A Gd substitutional on Mo (Gd_Mo) in 2H-MoSe₂ in P6₃/mmc, no. 194 was studied in DD-RSH-CAM (remark: the carriers may be the host's own; this method missed its lab check on levels), where its zero-phonon line (ZPL) for electron capture at q = 0 equals 1.09 eV, its Franck–Condon relaxation energy on electron trapping by the 0 charge state equals 0.03 eV, its luminescence peak if a centre of charge 0 captures an electron radiatively equals 1.06 eV and its PL band width W(300 K) for electron capture by the 0 state equals 0.09 eV.
Within DD-RSH-CAM, a Ge substitutional on In (Ge_In) in ordered In₀.₅Al₀.₅P in P4̄m2, no. 115 (remark: a lower state may be missing; this method missed its lab check on levels) is found to have a ZPL for capture of a valence-band hole (initial charge state 0) of 1.96 eV, a lattice reorganization energy λ (h⁺ capture, initial q = 0) of 0.21 eV, an average phonon energy for hole capture in charge state 0 of 40 meV, a lower bound to the Huang-Rhys S factor for hole capture at a centre in charge state 0 of 5.4, a ΔEb (classical, nonradiative hole capture, q = 0) of 3.59 eV and a luminescence band maximum for radiative capture of a hole by the defect with charge 0 of 1.75 eV.
Within DD-RSH-CAM, a Mo substitutional on Mg (Mo_Mg) in ordered Mg₀.₇₅Cd₀.₂₅Te in P4̄3m, no. 215 (atomically ordered alloy) is found to have a zero-phonon line (ZPL) for electron capture at q = +1 of 2.00 eV, a Franck–Condon relaxation energy on electron trapping by the +1 charge state of 0.39 eV, an average phonon energy ⟨ħω⟩ for electron trapping at a defect of charge +1 of 20 meV, a lower bound to the Huang-Rhys S factor for electron capture at a centre in charge state +1 of 19.4, a classical NMP barrier (e⁻ capture, initial charge state +1) of 1.67 eV and a luminescence peak if a centre of charge +1 captures an electron radiatively of 1.61 eV.
Within HSE06, interstitial Ti in BiSbTe3 in P2/m (an ordered alloy) (remark: an unsure finite-size correction; a lower state may be missing; a charge may not be stable; this method missed its lab check on levels) is found to have a zero-phonon line (ZPL) for electron capture at q = +3 of 0.39 eV, a Franck–Condon relaxation energy on electron trapping by the +3 charge state of 0.08 eV, a luminescence peak if a centre of charge +3 captures an electron radiatively of 0.31 eV and a PL band width W(300 K) for electron capture by the +3 state of 0.15 eV.
A Mo substitutional on In (Mo_In) in ordered In₀.₂₅Al₀.₇₅P in P4̄3m, no. 215 (atomically ordered alloy) was studied in HSE06, where its ZPL for capture of a valence-band hole (initial charge state 0) equals 1.36 eV, its lattice reorganization energy λ (h⁺ capture, initial q = 0) equals 0.23 eV, its average phonon energy for hole capture in charge state 0 equals 41 meV, its lower bound to the Huang-Rhys S factor for hole capture at a centre in charge state 0 equals 5.7, its ΔEb (classical, nonradiative hole capture, q = 0) equals 1.36 eV and its luminescence band maximum for radiative capture of a hole by the defect with charge 0 equals 1.12 eV.
Li on Bi's site in Aurivillius-phase SrBi2Ta2O9 in Cmc21 was studied in r2SCAN with HSE06 band edges (remark: a charge may not be stable), where its zero-phonon line (ZPL) for electron capture at q = +2 equals 2.47 eV, its Franck–Condon relaxation energy on electron trapping by the +2 charge state equals 1.59 eV and its classical NMP barrier (e⁻ capture, initial charge state +2) equals 0.12 eV.
Within DD-RSH-CAM, a Cr substitutional on Y (Cr_Y) in YAG (Y₃Al₅O₁₂) (remark: this method missed its lab check on levels) is found to have a ZPL for capture of a valence-band hole (initial charge state -1) of 4.73 eV, a lattice reorganization energy λ (h⁺ capture, initial q = -1) of 1.89 eV, an average phonon energy for hole capture in charge state -1 of 51 meV, a lower bound to the Huang-Rhys S factor for hole capture at a centre in charge state -1 of 36.9, a ΔEb (classical, nonradiative hole capture, q = -1) of 1.07 eV and a luminescence band maximum for radiative capture of a hole by the defect with charge -1 of 2.84 eV.
Within r2SCAN+rVV10 with HSE06 band edges, a Cu substitutional on Ge (Cu_Ge) in cristobalite-like GeSe₂ in I4̄2d, no. 122 (remark: this method missed its lab check on levels) is found to have a ZPL for capture of a valence-band hole (initial charge state -2) of 1.29 eV, a lattice reorganization energy λ (h⁺ capture, initial q = -2) of 0.20 eV and a ΔEb (classical, nonradiative hole capture, q = -2) of 1.46 eV.
Au on Zn's site in Zn4SeS3 in P-43m (an ordered alloy) was studied in HSE06, where its zero-phonon line (ZPL) for electron capture at q = 0 equals 2.03 eV, its Franck–Condon relaxation energy on electron trapping by the 0 charge state equals 0.31 eV, its average phonon energy ⟨ħω⟩ for electron trapping at a defect of charge 0 equals 27 meV, its classical NMP barrier (e⁻ capture, initial charge state 0) equals 2.35 eV, its luminescence peak if a centre of charge 0 captures an electron radiatively equals 1.72 eV and its PL band width W(300 K) for electron capture by the 0 state equals 0.31 eV.
Within r2SCAN with HSE06 band edges, an Ag interstitial defect (Agᵢ) in inverse spinel Zn₂SnO₄ in P4₁22, no. 91 (remark: a lower state may be missing) is found to have a zero-phonon line (ZPL) for electron capture at q = +2 of 2.13 eV, a Franck–Condon relaxation energy on electron trapping by the +2 charge state of 0.81 eV and a PL band width W(300 K) for electron capture by the +2 state of 0.57 eV.
A Ta substitutional on Zr (Ta_Zr) in zircon (ZrSiO₄) was studied in r2SCAN with HSE06 band edges (remark: this method missed its lab check on levels), where its ZPL for capture of a valence-band hole (initial charge state 0) equals 4.82 eV, its lattice reorganization energy λ (h⁺ capture, initial q = 0) equals 0.89 eV, its average phonon energy for hole capture in charge state 0 equals 96 meV, its lower bound to the Huang-Rhys S factor for hole capture at a centre in charge state 0 equals 9.2, its ΔEb (classical, nonradiative hole capture, q = 0) equals 4.37 eV and its emission linewidth at room temperature for hole capture by the 0 charge state equals 0.70 eV.
A Ba substitutional on Al (Ba_Al) in ordered AlSb₀.₅As₀.₅ in P4̄m2, no. 115 (atomically ordered alloy) was studied in DD-RSH-CAM (remark: this method missed its lab check on levels), where its zero-phonon line (ZPL) for electron capture at q = 0 equals 0.80 eV, its Franck–Condon relaxation energy on electron trapping by the 0 charge state equals 0.31 eV, its average phonon energy ⟨ħω⟩ for electron trapping at a defect of charge 0 equals 21 meV, its classical NMP barrier (e⁻ capture, initial charge state 0) equals 0.19 eV, its luminescence peak if a centre of charge 0 captures an electron radiatively equals 0.49 eV and its PL band width W(300 K) for electron capture by the 0 state equals 0.31 eV.
Within HSE06, an Ir substitutional on Al (Ir_Al) in zinc blende AlP in F4̄3m, no. 216 is found to have a zero-phonon line (ZPL) for electron capture at q = +1 of 1.30 eV, a Franck–Condon relaxation energy on electron trapping by the +1 charge state of 0.25 eV, an average phonon energy ⟨ħω⟩ for electron trapping at a defect of charge +1 of 36 meV, a lower bound to the Huang-Rhys S factor for electron capture at a centre in charge state +1 of 6.9, a classical NMP barrier (e⁻ capture, initial charge state +1) of 1.11 eV and a luminescence peak if a centre of charge +1 captures an electron radiatively of 1.06 eV.
Within HSE06, a Nb substitutional on B (Nb_B) in Al₇BN₈ in Cm, no. 8 (atomically ordered alloy) is found to have a zero-phonon line (ZPL) for electron capture at q = +2 of 2.65 eV, a Franck–Condon relaxation energy on electron trapping by the +2 charge state of 0.84 eV, an average phonon energy ⟨ħω⟩ for electron trapping at a defect of charge +2 of 95 meV, a lower bound to the Huang-Rhys S factor for electron capture at a centre in charge state +2 of 8.8, a classical NMP barrier (e⁻ capture, initial charge state +2) of 0.98 eV and a luminescence peak if a centre of charge +2 captures an electron radiatively of 1.81 eV.
Within r2SCAN with HSE06 band edges, P on Ta's site in ferroelectric LiTaO3 in R3c is found to have a zero-phonon line (ZPL) for electron capture at q = +2 of 3.54 eV.
Within r2SCAN+rVV10 with HSE06 band edges, a Hf substitutional on Sb (Hf_Sb) in stibnite Sb₂S₃ in Pnma, no. 62 (4c site, 5-fold coordinated by sulfur, average site–S distance 2.70 Å) (remark: this method missed its lab check on levels) is found to have a ZPL for capture of a valence-band hole (initial charge state -1) of 1.35 eV, a lattice reorganization energy λ (h⁺ capture, initial q = -1) of 0.66 eV and a ΔEb (classical, nonradiative hole capture, q = -1) of 0.18 eV.